Relaxed structures from a DFT study of interstitial O at the coincidence interface of Al-terminated θ-CuAl2(001) with Ta-terminated WC-type TaN(0001)

They can include metastable forms and reference structures, such as a clean host or a free molecule. Learned potentials proposed many of the starting structures, and made any amorphous part.

A slab (Al62Cu31N45Ta60), relaxed in r2SCAN with the first 48 atoms held:
198
Lattice="6.0007 6.0007 0 -12.0015 6.0007 0 0 0 35.52" pbc="T T F"
N 1.68 2.054 13.746
N -9.531 5.256 13.701
N -1.928 5.659 13.749
N 5.671 6.046 13.747
N -4.745 6.469 13.737
N -7.523 7.259 13.728
N -5.535 9.249 13.729
N -1.137 2.862 13.8
N -3.934 3.651 13.75
N 3.668 4.057 13.757
N -6.737 4.447 13.77
N 0.883 4.844 13.791
N 2.879 6.842 13.792
N 0.071 7.654 13.776
N -2.721 8.462 13.771
Ta -2.366 4.076 15.233
Ta -5.137 4.861 15.187
Ta -7.973 5.676 15.172
Ta -0.339 6.023 15.22
Ta -10.721 6.429 15.155
Ta -3.154 6.846 15.186
Ta 1.687 8.048 15.224
Ta -8.712 8.436 15.191
Ta -3.969 9.682 15.174
Ta -6.727 10.421 15.196
Ta -1.525 1.22 15.271
Ta 0.488 3.234 15.269
Ta 2.478 5.23 15.32
Ta -5.948 7.657 15.251
Ta -1.124 8.832 15.311
Cu -6.841 4.748 17.242
Cu -3.059 8.53 17.239
Cu -9.945 7.494 17.337
Cu -5.804 11.642 17.342
Cu -2.603 2.602 17.419
Cu -0.912 4.29 17.423
Al -4.739 3.614 17.632
Al -9.335 5.018 17.601
Al -1.927 6.425 17.613
Al -4.758 6.456 17.589
Al 0.818 6.852 17.598
Al -8.035 9.699 17.561
Al -7.471 7.071 17.698
Al -5.394 9.16 17.7
Al -0.283 1.967 17.804
Al 1.44 4.119 17.8
Al 3.557 6.237 17.795
Al -1.16 8.836 18.72
Ta -1.534 1.257 6.514
Ta 0.467 3.257 6.513
Ta -2.331 4.054 6.514
Ta -5.13 4.853 6.507
Ta 2.467 5.257 6.514
Ta -7.932 5.655 6.5
Ta -0.331 6.055 6.515
Ta -10.735 6.457 6.503
Ta -3.13 6.854 6.507
Ta -5.932 7.655 6.5
Ta 1.67 8.055 6.515
Ta -8.734 8.458 6.504
Ta -1.129 8.854 6.508
Ta -3.931 9.655 6.5
Ta -6.734 10.458 6.504
N 1.665 2.059 7.98
N -1.133 2.856 7.989
N -3.932 3.654 7.987
N 3.666 4.059 7.981
N -6.732 4.454 7.979
N 0.868 4.856 7.99
N -9.534 5.257 7.973
N -1.931 5.655 7.987
N 5.665 6.059 7.98
N -4.732 6.455 7.978
N 2.868 6.856 7.99
N -7.534 7.257 7.973
N 0.069 7.655 7.988
N -2.731 8.455 7.979
N -5.534 9.258 7.973
Ta -1.528 1.251 9.416
Ta 0.472 3.252 9.416
Ta -2.326 4.05 9.414
Ta -5.126 4.849 9.405
Ta 2.473 5.251 9.417
Ta -7.927 5.65 9.396
Ta -0.326 6.05 9.416
Ta -10.729 6.452 9.399
Ta -3.125 6.85 9.405
Ta -5.927 7.651 9.397
Ta 1.674 8.05 9.416
Ta -8.729 8.452 9.401
Ta -1.125 8.849 9.409
Ta -3.927 9.65 9.396
Ta -6.729 10.452 9.401
N -9.531 5.253 10.846
N 1.668 2.058 10.859
N -1.13 2.853 10.879
N -3.93 3.651 10.87
N 3.667 4.057 10.863
N -6.73 4.449 10.861
N 0.871 4.853 10.88
N -1.928 5.653 10.87
N 5.666 6.056 10.86
N -4.731 6.454 10.858
N 2.871 6.853 10.88
N -7.53 7.255 10.851
N 0.071 7.653 10.875
N -2.726 8.454 10.862
N -5.532 9.254 10.851
Ta -1.528 1.252 12.337
Ta 0.471 3.251 12.337
Ta -2.327 4.05 12.325
Ta -5.129 4.849 12.311
Ta 2.473 5.251 12.34
Ta -7.926 5.648 12.295
Ta -0.324 6.051 12.329
Ta -10.73 6.453 12.294
Ta -3.126 6.852 12.311
Ta -5.928 7.652 12.303
Ta 1.673 8.048 12.33
Ta -8.728 8.453 12.305
Ta -1.126 8.85 12.333
Ta -3.925 9.65 12.295
Ta -6.73 10.452 12.305
Cu -3.793 2.012 19.349
Cu -9.17 8.374 19.32
Cu -6.717 10.856 19.296
Cu -0.334 5.448 19.36
Cu -6.351 5.243 19.485
Cu -3.562 8 19.453
Al -2.312 3.979 19.866
Al -10.606 6.267 19.907
Al -1.507 1.167 20.371
Al 0.512 3.172 20.382
Al 3.375 4.299 20.62
Al -5.486 9.135 20.619
Al -2.644 10.321 20.63
Al -4.258 5.936 20.695
Al 1.555 6.112 20.674
Al -7.417 7.183 20.662
Al -1.466 7.207 20.742
Al -5.551 3.163 20.771
Cu -9.555 8.067 21.641
Cu -6.426 11.226 21.626
Cu -3.478 2.205 21.718
Cu -0.526 5.12 21.746
Cu -3.483 8.193 21.838
Cu -6.504 5.175 21.921
Al -7.528 9.164 22.741
Al 0.358 1.259 22.789
Al 3.468 6.122 22.828
Al -1.532 3.182 22.95
Al 1.537 4.161 22.868
Al -2.533 6.135 22.929
Al 0.447 7.18 22.876
Al -5.567 7.261 22.915
Al -4.43 4.26 22.979
Al -8.537 6.075 22.953
Al -4.537 10.105 23.023
Al -1.466 9.152 23.104
Cu -3.614 2.189 24.128
Cu -9.557 8.088 24.073
Cu -6.536 11.198 24.108
Cu -0.514 5.238 24.262
Cu -3.509 8.131 24.295
Cu -6.444 5.236 24.422
Cu -6.266 8.821 24.744
Al -10.303 5.935 24.915
Al -1.536 1.147 25.131
Al 0.469 3.073 25.119
Al 1.785 5.819 25.231
Al 3.565 3.898 25.298
Al -0.07 7.701 25.435
Cu -1.993 3.579 25.576
Al -2.537 6.182 25.581
Al -4.485 4.177 25.683
Al -7.816 7.07 25.723
Al -5.066 7.093 25.925
Al -1.979 9.65 25.854
Cu -4.428 9.732 26.01
Cu -3.646 1.885 26.544
Cu -10.143 7.662 26.689
Cu -5.952 11.741 26.755
Al -0.512 4.995 26.897
Cu -6.413 5.28 27.005
Al -6.545 9.341 27.267
Al 3.718 5.803 27.439
Al -0.494 2.1 27.543
Al -9.438 5.434 27.528
Al 1.877 3.903 27.679
Al -1.484 7.412 27.793
Al -3.891 5.811 28.036
Al -5.315 3.181 28.055
Al -2.606 3.528 28.123
Al 1.159 6.505 28.137
Al -3.898 8.592 28.232
Al -8.521 7.83 28.53
Al -7.685 3.983 28.835
Al -6.063 7.097 28.806

A slab (Al62Cu31N45Ta60), relaxed in r2SCAN with the first 48 atoms held:
198
Lattice="6.0007 6.0007 0 -12.0015 6.0007 0 0 0 35.52" pbc="T T F"
N 1.68 2.054 13.746
N -9.531 5.256 13.701
N -1.928 5.659 13.749
N 5.671 6.046 13.747
N -4.745 6.469 13.737
N -7.523 7.259 13.728
N -5.535 9.249 13.729
N -1.137 2.862 13.8
N -3.934 3.651 13.75
N 3.668 4.057 13.757
N -6.737 4.447 13.77
N 0.883 4.844 13.791
N 2.879 6.842 13.792
N 0.071 7.654 13.776
N -2.721 8.462 13.771
Ta -2.366 4.076 15.233
Ta -5.137 4.861 15.187
Ta -7.973 5.676 15.172
Ta -0.339 6.023 15.22
Ta -10.721 6.429 15.155
Ta -3.154 6.846 15.186
Ta 1.687 8.048 15.224
Ta -8.712 8.436 15.191
Ta -3.969 9.682 15.174
Ta -6.727 10.421 15.196
Ta -1.525 1.22 15.271
Ta 0.488 3.234 15.269
Ta 2.478 5.23 15.32
Ta -5.948 7.657 15.251
Ta -1.124 8.832 15.311
Cu -6.841 4.748 17.242
Cu -3.059 8.53 17.239
Cu -9.945 7.494 17.337
Cu -5.804 11.642 17.342
Cu -2.603 2.602 17.419
Cu -0.912 4.29 17.423
Al -4.739 3.614 17.632
Al -9.335 5.018 17.601
Al -1.927 6.425 17.613
Al -4.758 6.456 17.589
Al 0.818 6.852 17.598
Al -8.035 9.699 17.561
Al -7.471 7.071 17.698
Al -5.394 9.16 17.7
Al -0.283 1.967 17.804
Al 1.44 4.119 17.8
Al 3.557 6.237 17.795
Al -1.16 8.836 18.72
Ta -1.534 1.257 6.514
Ta 0.467 3.257 6.513
Ta -2.331 4.054 6.514
Ta -5.13 4.853 6.507
Ta 2.467 5.257 6.514
Ta -7.932 5.655 6.5
Ta -0.33 6.055 6.515
Ta -10.735 6.457 6.503
Ta -3.13 6.854 6.507
Ta -5.932 7.655 6.5
Ta 1.67 8.055 6.515
Ta -8.734 8.458 6.504
Ta -1.129 8.854 6.508
Ta -3.931 9.655 6.5
Ta -6.734 10.458 6.504
N 1.665 2.059 7.98
N -1.133 2.856 7.989
N -3.932 3.654 7.987
N 3.665 4.058 7.981
N -6.732 4.454 7.979
N 0.868 4.856 7.99
N -9.534 5.257 7.973
N -1.931 5.655 7.987
N 5.665 6.059 7.98
N -4.732 6.455 7.978
N 2.868 6.856 7.99
N -7.534 7.257 7.973
N 0.069 7.655 7.988
N -2.731 8.455 7.979
N -5.534 9.258 7.973
Ta -1.528 1.251 9.416
Ta 0.472 3.252 9.416
Ta -2.326 4.05 9.414
Ta -5.126 4.849 9.405
Ta 2.473 5.251 9.417
Ta -7.927 5.65 9.396
Ta -0.326 6.05 9.416
Ta -10.729 6.452 9.399
Ta -3.125 6.85 9.405
Ta -5.927 7.65 9.397
Ta 1.674 8.05 9.416
Ta -8.729 8.452 9.401
Ta -1.125 8.849 9.409
Ta -3.927 9.65 9.396
Ta -6.729 10.452 9.401
N -9.531 5.253 10.847
N 1.668 2.058 10.859
N -1.13 2.853 10.879
N -3.93 3.651 10.87
N 3.667 4.057 10.863
N -6.73 4.449 10.861
N 0.871 4.853 10.88
N -1.928 5.653 10.87
N 5.666 6.056 10.86
N -4.731 6.454 10.858
N 2.871 6.853 10.88
N -7.53 7.255 10.851
N 0.07 7.653 10.875
N -2.726 8.454 10.862
N -5.532 9.254 10.851
Ta -1.528 1.252 12.337
Ta 0.471 3.251 12.337
Ta -2.327 4.05 12.325
Ta -5.129 4.849 12.31
Ta 2.473 5.251 12.34
Ta -7.926 5.648 12.295
Ta -0.324 6.051 12.329
Ta -10.731 6.453 12.294
Ta -3.126 6.852 12.31
Ta -5.928 7.651 12.303
Ta 1.673 8.048 12.329
Ta -8.728 8.453 12.305
Ta -1.126 8.85 12.333
Ta -3.925 9.65 12.295
Ta -6.73 10.452 12.305
Cu -9.172 8.374 19.315
Cu -6.706 10.844 19.298
Cu -3.784 2.009 19.357
Cu -0.355 5.458 19.365
Cu -6.332 5.255 19.465
Cu -3.57 8.032 19.458
Al -2.327 3.991 19.863
Al -10.623 6.289 19.89
Al -1.511 1.18 20.386
Al 0.509 3.187 20.38
Al 3.316 4.358 20.549
Al -8.656 4.363 20.639
Al -7.429 7.174 20.641
Al -4.271 5.964 20.692
Al 1.507 6.147 20.704
Al -1.449 7.231 20.745
Al -5.48 9.138 20.651
Al -5.524 3.191 20.757
Cu -9.567 8.077 21.634
Cu -6.422 11.249 21.617
Cu -3.483 2.213 21.738
Cu -0.536 5.125 21.764
Cu -3.489 8.21 21.845
Cu -6.465 5.228 21.887
Al -7.532 9.212 22.6
Al 0.399 1.238 22.804
Al 3.442 6.099 22.832
Al 1.476 4.138 22.91
Al -2.542 6.142 22.883
Al -5.56 7.34 22.949
Al -1.503 3.116 22.962
Al -4.41 4.26 22.999
Al -8.532 6.085 23.018
Al 0.43 7.195 22.952
Al -1.446 9.211 22.959
Al -4.464 10.154 23.078
Cu -3.597 2.15 24.15
Cu -9.461 8.11 24.097
Cu -6.528 11.121 24.102
Cu -0.604 5.148 24.262
Cu -3.342 8.133 24.34
Cu -6.403 5.328 24.367
Cu -6.879 8.657 24.778
Al 3.324 4.228 25.088
Al -10.508 6.125 25.076
Al -1.595 1.055 25.157
Al 0.487 2.988 25.241
Al 1.459 6.022 25.327
Al -0.791 7.807 25.254
Al -8.413 4.249 25.358
Al -2.75 5.946 25.483
Cu -2.06 3.473 25.578
Al -4.641 3.994 25.651
Cu -4.841 9.737 25.728
Al -5.239 7.165 25.759
Al -8.092 7.009 26.065
Cu -3.655 1.857 26.709
Al -0.684 4.899 26.928
Cu -6.527 5.211 26.935
Cu -6.175 11.677 26.867
Cu 1.452 1.485 27.172
Al -6.929 9.326 27.233
Al 3.516 5.716 27.471
Al -0.93 2.114 27.617
Al -9.568 5.221 27.637
Al 1.759 3.797 27.656
Al -5.819 2.918 27.763
Al -4.06 6.034 27.798
Al -1.737 7.233 27.751
Al -4.226 8.701 28
Al 1.006 6.376 28.135
Al -3.026 3.669 28.234
Al -6.283 7.076 28.749
Al -8.769 7.68 28.762
Al -5.401 4.688 29.589

A slab (Al62Cu31N45Ta60), relaxed in r2SCAN with the first 48 atoms held:
198
Lattice="6.0007 6.0007 0 -12.0015 6.0007 0 0 0 35.52" pbc="T T F"
N 1.68 2.054 13.746
N -9.531 5.256 13.701
N -1.928 5.659 13.749
N 5.671 6.046 13.747
N -4.745 6.469 13.737
N -7.523 7.259 13.728
N -5.535 9.249 13.729
N -1.137 2.862 13.8
N -3.934 3.651 13.75
N 3.668 4.057 13.757
N -6.737 4.447 13.77
N 0.883 4.844 13.791
N 2.879 6.842 13.792
N 0.071 7.654 13.776
N -2.721 8.462 13.771
Ta -2.366 4.076 15.233
Ta -5.137 4.861 15.187
Ta -7.973 5.676 15.172
Ta -0.339 6.023 15.22
Ta -10.721 6.429 15.155
Ta -3.154 6.846 15.186
Ta 1.687 8.048 15.224
Ta -8.712 8.436 15.191
Ta -3.969 9.682 15.174
Ta -6.727 10.421 15.196
Ta -1.525 1.22 15.271
Ta 0.488 3.234 15.269
Ta 2.478 5.23 15.32
Ta -5.948 7.657 15.251
Ta -1.124 8.832 15.311
Cu -6.841 4.748 17.242
Cu -3.059 8.53 17.239
Cu -9.945 7.494 17.337
Cu -5.804 11.642 17.342
Cu -2.603 2.602 17.419
Cu -0.912 4.29 17.423
Al -4.739 3.614 17.632
Al -9.335 5.018 17.601
Al -1.927 6.425 17.613
Al -4.758 6.456 17.589
Al 0.818 6.852 17.598
Al -8.035 9.699 17.561
Al -7.471 7.071 17.698
Al -5.394 9.16 17.7
Al -0.283 1.967 17.804
Al 1.44 4.119 17.8
Al 3.557 6.237 17.795
Al -1.16 8.836 18.72
Ta -1.534 1.257 6.514
Ta 0.467 3.257 6.513
Ta -2.331 4.054 6.514
Ta -5.13 4.853 6.507
Ta 2.467 5.257 6.514
Ta -7.932 5.655 6.5
Ta -0.331 6.055 6.515
Ta -10.735 6.457 6.503
Ta -3.13 6.854 6.507
Ta -5.932 7.655 6.5
Ta 1.669 8.055 6.515
Ta -8.734 8.458 6.504
Ta -1.129 8.854 6.508
Ta -3.931 9.655 6.5
Ta -6.734 10.458 6.504
N 1.665 2.059 7.98
N -1.133 2.856 7.989
N -3.932 3.654 7.987
N 3.665 4.059 7.981
N -6.732 4.454 7.979
N 0.868 4.856 7.99
N -9.534 5.257 7.973
N -1.931 5.655 7.987
N 5.665 6.059 7.98
N -4.732 6.455 7.978
N 2.868 6.856 7.99
N -7.534 7.257 7.973
N 0.069 7.655 7.988
N -2.731 8.455 7.979
N -5.534 9.258 7.973
Ta -1.528 1.251 9.416
Ta 0.472 3.252 9.415
Ta -2.326 4.05 9.414
Ta -5.126 4.849 9.405
Ta 2.473 5.251 9.417
Ta -7.927 5.65 9.396
Ta -0.326 6.05 9.416
Ta -10.729 6.452 9.399
Ta -3.126 6.85 9.405
Ta -5.927 7.65 9.397
Ta 1.674 8.05 9.416
Ta -8.729 8.452 9.401
Ta -1.125 8.849 9.409
Ta -3.926 9.65 9.396
Ta -6.729 10.452 9.401
N -9.531 5.253 10.846
N 1.668 2.058 10.859
N -1.13 2.853 10.879
N -3.93 3.651 10.87
N 3.667 4.057 10.863
N -6.73 4.449 10.861
N 0.871 4.853 10.88
N -1.928 5.653 10.87
N 5.666 6.056 10.86
N -4.731 6.454 10.858
N 2.871 6.853 10.88
N -7.53 7.255 10.851
N 0.07 7.653 10.875
N -2.726 8.454 10.862
N -5.532 9.254 10.851
Ta -1.529 1.252 12.337
Ta 0.471 3.251 12.336
Ta -2.327 4.05 12.325
Ta -5.129 4.849 12.311
Ta 2.473 5.251 12.34
Ta -7.926 5.649 12.295
Ta -0.324 6.051 12.329
Ta -10.731 6.453 12.293
Ta -3.126 6.852 12.311
Ta -5.928 7.652 12.303
Ta 1.673 8.048 12.329
Ta -8.728 8.454 12.305
Ta -1.126 8.85 12.333
Ta -3.925 9.65 12.295
Ta -6.73 10.452 12.305
Cu -3.793 2.006 19.349
Cu -9.17 8.376 19.324
Cu -6.723 10.856 19.302
Cu -0.326 5.444 19.36
Cu -3.565 7.983 19.443
Cu -6.356 5.246 19.48
Al -2.299 3.965 19.851
Al -10.608 6.27 19.907
Al -1.505 1.16 20.375
Al 0.517 3.168 20.388
Al -5.493 9.128 20.612
Al -2.645 10.321 20.621
Al 3.388 4.277 20.653
Al -4.262 5.924 20.683
Al 1.566 6.101 20.677
Al -7.423 7.181 20.673
Al -1.46 7.207 20.736
Al -5.546 3.163 20.765
Cu -6.429 11.215 21.636
Cu -3.47 2.205 21.716
Cu -0.525 5.116 21.746
Cu -9.552 8.063 21.651
Cu -3.491 8.182 21.813
Cu -6.504 5.17 21.908
Al 0.363 1.252 22.797
Al 3.467 6.125 22.834
Al -7.528 9.137 22.798
Al 1.529 4.156 22.878
Al -2.541 6.125 22.903
Al -5.558 7.243 22.923
Al 0.46 7.169 22.876
Al -1.515 3.177 22.959
Al -4.428 4.256 22.974
Al -8.545 6.07 22.96
Al -4.515 10.119 22.998
Al -1.478 9.139 23.062
Cu -3.596 2.199 24.119
Cu -9.581 8.093 24.087
Cu -6.543 11.198 24.1
Cu -0.51 5.239 24.272
Cu -3.524 8.134 24.26
Cu -6.414 5.212 24.392
Cu -6.146 8.853 24.763
Al -10.326 5.916 24.93
Al -1.516 1.141 25.146
Al 0.479 3.095 25.162
Al 1.811 5.781 25.225
Al 3.632 3.862 25.349
Al 0.013 7.713 25.445
Al -2.461 6.247 25.531
Cu -1.973 3.573 25.602
Al -7.776 7.078 25.555
Al -4.45 4.2 25.703
Al -1.929 9.594 25.767
Al -4.985 7.083 25.979
Cu -4.34 9.654 26.111
Cu -3.621 1.873 26.505
Cu -10.088 7.643 26.724
Cu -5.935 11.691 26.779
Cu -6.485 5.334 26.889
Al -0.586 4.987 27.017
Al -6.449 9.281 27.338
Al -9.333 5.357 27.453
Al 3.725 5.788 27.454
Al -0.451 2.075 27.565
Al 1.869 3.903 27.643
Al -1.388 7.514 27.805
Al -3.539 5.819 27.985
Al -5.386 3.348 28.111
Al 1.162 6.581 28.094
Al -2.636 3.367 28.206
Al -8.276 7.577 28.385
Al -3.671 8.708 28.407
Al -5.762 7.005 28.837
Al -7.447 4.82 29.2

A slab (Al62Cu31N45OTa60), relaxed in r2SCAN with the first 48 atoms held:
199
Lattice="6.0007 6.0007 0 -12.0015 6.0007 0 0 0 35.52" pbc="T T F"
N 1.68 2.054 13.746
N -9.531 5.256 13.701
N -1.928 5.659 13.749
N 5.671 6.046 13.747
N -4.745 6.469 13.737
N -7.523 7.259 13.728
N -5.535 9.249 13.729
N -1.137 2.862 13.8
N -3.934 3.651 13.75
N 3.668 4.057 13.757
N -6.737 4.447 13.77
N 0.883 4.844 13.791
N 2.879 6.842 13.792
N 0.071 7.654 13.776
N -2.721 8.462 13.771
Ta -2.366 4.076 15.233
Ta -5.137 4.861 15.187
Ta -7.973 5.676 15.172
Ta -0.339 6.023 15.22
Ta -10.721 6.429 15.155
Ta -3.154 6.846 15.186
Ta 1.687 8.048 15.224
Ta -8.712 8.436 15.191
Ta -3.969 9.682 15.174
Ta -6.727 10.421 15.196
Ta -1.525 1.22 15.271
Ta 0.488 3.234 15.269
Ta 2.478 5.23 15.32
Ta -5.948 7.657 15.251
Ta -1.124 8.832 15.311
Cu -6.841 4.748 17.242
Cu -3.059 8.53 17.239
Cu -9.945 7.494 17.337
Cu -5.804 11.642 17.342
Cu -2.603 2.602 17.419
Cu -0.912 4.29 17.423
Al -4.739 3.614 17.632
Al -9.335 5.018 17.601
Al -1.927 6.425 17.613
Al -4.758 6.456 17.589
Al 0.818 6.852 17.598
Al -8.035 9.699 17.561
Al -7.471 7.071 17.698
Al -5.394 9.16 17.7
Al -0.283 1.967 17.804
Al 1.44 4.119 17.8
Al 3.557 6.237 17.795
Al -1.16 8.836 18.72
Ta -1.534 1.257 6.514
Ta 0.467 3.257 6.513
Ta -2.331 4.054 6.514
Ta -5.13 4.853 6.507
Ta 2.467 5.257 6.514
Ta -7.932 5.655 6.5
Ta -0.331 6.055 6.515
Ta -10.735 6.457 6.503
Ta -3.13 6.854 6.507
Ta -5.932 7.655 6.5
Ta 1.67 8.055 6.515
Ta -8.734 8.458 6.504
Ta -1.129 8.854 6.508
Ta -3.931 9.655 6.5
Ta -6.734 10.458 6.504
N 1.665 2.059 7.98
N -1.133 2.856 7.989
N -3.932 3.654 7.987
N 3.666 4.059 7.981
N -6.732 4.454 7.979
N 0.868 4.856 7.99
N -9.534 5.257 7.973
N -1.931 5.655 7.987
N 5.665 6.059 7.98
N -4.732 6.455 7.978
N 2.868 6.856 7.99
N -7.534 7.257 7.973
N 0.069 7.655 7.988
N -2.731 8.455 7.979
N -5.534 9.258 7.973
Ta -1.528 1.251 9.416
Ta 0.472 3.252 9.416
Ta -2.326 4.05 9.414
Ta -5.126 4.849 9.405
Ta 2.473 5.251 9.417
Ta -7.927 5.65 9.396
Ta -0.326 6.05 9.416
Ta -10.729 6.452 9.399
Ta -3.125 6.85 9.405
Ta -5.927 7.651 9.397
Ta 1.674 8.05 9.416
Ta -8.729 8.452 9.401
Ta -1.125 8.849 9.409
Ta -3.926 9.65 9.396
Ta -6.729 10.452 9.401
N -9.531 5.253 10.846
N 1.668 2.058 10.859
N -1.13 2.853 10.879
N -3.93 3.651 10.87
N 3.667 4.057 10.863
N -6.73 4.449 10.861
N 0.871 4.853 10.88
N -1.928 5.653 10.87
N 5.666 6.056 10.86
N -4.731 6.454 10.858
N 2.871 6.853 10.88
N -7.53 7.255 10.851
N 0.07 7.653 10.875
N -2.726 8.454 10.862
N -5.531 9.254 10.851
Ta -1.529 1.252 12.337
Ta 0.471 3.251 12.337
Ta -2.327 4.05 12.325
Ta -5.129 4.849 12.31
Ta 2.473 5.251 12.34
Ta -7.926 5.649 12.295
Ta -0.324 6.051 12.329
Ta -10.73 6.453 12.293
Ta -3.126 6.852 12.31
Ta -5.928 7.652 12.303
Ta 1.673 8.048 12.329
Ta -8.728 8.453 12.305
Ta -1.126 8.85 12.333
Ta -3.925 9.65 12.295
Ta -6.73 10.452 12.306
Cu -9.136 8.388 19.318
Cu -6.74 10.846 19.304
Cu -3.783 1.984 19.359
Cu -0.319 5.456 19.355
Cu -6.342 5.243 19.46
Cu -3.567 7.989 19.451
Al -2.282 3.948 19.86
Al -10.628 6.291 19.883
Al -1.524 1.146 20.381
Al 0.525 3.164 20.383
Al -5.48 9.152 20.632
Al -2.688 10.317 20.626
Al 3.381 4.29 20.691
Al -4.269 5.957 20.683
Al 1.53 6.118 20.744
Al -7.391 7.191 20.672
Al -5.551 3.116 20.754
Al -1.491 7.196 20.754
Cu -9.525 8.074 21.631
Cu -6.437 11.225 21.635
Cu -3.478 2.187 21.748
Cu -0.578 5.099 21.711
Cu -6.524 5.153 21.845
Cu -3.532 8.165 21.846
Al 0.418 1.267 22.765
Al -7.454 9.142 22.839
Al 1.512 4.171 22.877
Al -4.391 4.254 22.864
Al 3.448 6.147 22.908
Al -1.477 3.144 22.969
Al -8.587 6.064 22.969
Al -2.54 6.145 23.01
Al 0.422 7.143 22.997
Al -5.566 7.208 23.009
Al -1.521 9.08 22.984
Al -4.51 10.158 23.07
Cu -9.49 8.168 24.048
Cu -6.537 11.253 24.045
Cu -3.544 2.251 24.151
Cu -6.401 5.035 24.244
Cu -0.49 5.134 24.191
Cu -3.591 8.157 24.35
Cu -5.988 8.97 24.919
Al -10.533 6.239 25.091
Al 0.591 3.156 25.22
Al -1.478 1.213 25.258
Al 3.588 4.112 25.259
Al -8.564 4.288 25.306
Al -7.571 7.038 25.315
Al -0.024 8.577 25.299
Al 1.623 5.965 25.368
Al -4.213 4.451 25.546
Al -2.205 6.373 25.598
Cu -1.864 3.707 25.75
Al -4.919 7.017 26.218
O -1.111 7.595 26.332
Cu -3.683 2.091 26.498
Cu -6.293 11.212 26.544
Cu -6.42 5.021 26.65
Cu -9.412 7.955 26.695
Cu -4.376 9.396 26.815
Al -6.938 9.005 27.363
Al 0.148 1.814 27.515
Al 2.099 4.131 27.547
Al -0.44 4.66 27.59
Al -10.153 5.701 27.696
Al 3.864 6.151 27.728
Al -3.007 5.24 27.985
Al -2.159 9.939 28.049
Al -7.754 6.654 28.135
Al -1.123 7.374 28.15
Al -5.115 3.381 28.185
Al 1.377 6.649 28.237
Al -2.24 2.748 28.424
Al -3.746 7.787 28.614
Al -5.465 5.856 29.023
